Calculated properties

rVV10 run on C₃₄H₂₈N₄ [C2/m, No. 12], at 1.5 GPa (remark: without LO-TO splitting) finished: highest-frequency Γ mode without LO–TO splitting = 3171 1/cm
BEEF-vdW run on Nb3MoRu2 [P4/mmm] (remark: without LO-TO splitting) finished: highest-frequency Γ mode without LO–TO splitting = 242 1/cm
PBEsol run on AlP [F4̄3m, No. 216], on the lattice of AlAs (remark: without LO-TO splitting) finished: highest-frequency Γ mode without LO–TO splitting = 379 1/cm [lab value: unstrained AlP (F-43m): zone-centre TO phonon = 54.6 meV (300 K)]
PBEsol run on MnCoPt₂Ni₂ [P2/m, No. 10] (remark: without LO-TO splitting) finished: highest-frequency Γ mode without LO–TO splitting = 285 1/cm
PET-OMAD-S+D3(BJ) (machine-learned potential) run on C₂₂H₁₈N₂O₂S₄ [P2₁/c, No. 14] (remark: doubtful: it relaxed to a cell whose proportions differ from the given one's by over 8%; without LO-TO splitting) finished: highest-frequency Γ mode without LO–TO splitting = 3100 1/cm
SevenNet-0 (machine-learned potential) run on cubic VN (remark: without LO-TO splitting) finished: highest-frequency Γ mode without LO–TO splitting = 272 1/cm
PET-OMat-S (machine-learned potential) run on Mg₂TaO₃ [P3̄m1, No. 164] (remark: without LO-TO splitting) finished: highest-frequency Γ mode without LO–TO splitting = 640 1/cm
PBEsol run on K₂I₃BrF₂ [I4mm, No. 107] (remark: without LO-TO splitting) finished: highest-frequency Γ mode without LO–TO splitting = 294 1/cm